Simulation summary

crystal & symmetry & case & method & remark & result \\
\hline
clean GaN(000-1)-2×2 with Ga adatoms & - & neutral Be atom on Ga's site, 1.05 nm² cell & r2SCAN+rVV10 & the polar slab has an unscreened field & Bader charge of the Be atom (in an adatom's place) 1.72 e; Bader charge of the Be atom (in the second atomic layer) 1.73 e; Bader charge of the Be atom (in the fourth atomic layer) 1.73 e; Bader charge of the Be atom (in the sixth atomic layer) 1.73 e \\
CuAu-ordered Ga0.5Al0.5As & P-4m2, tetragonal & beryllium on the aluminum site, ordered alloy & r2SCAN & - & net atomic charge of Be from Bader analysis, defect charge state -1 1.58 e \\
clean AlN(10-10) surface & - & reaction Be (adatom) + Al (top layer) → Be (top layer) + Al (adatom) (incorporation of an adatom), 1.23 nm² surface cell & r2SCAN+rVV10 & - & Bader charge of the Be atom (as an adatom) 0.35 e; Bader charge of the Be atom (in the top layer) 1.73 e \\
wurtzite zinc monoxide & P63mc, hexagonal & beryllium on the zinc site & r2SCAN & - & net atomic charge of Be from Bader analysis, defect charge state 0 1.77 e \\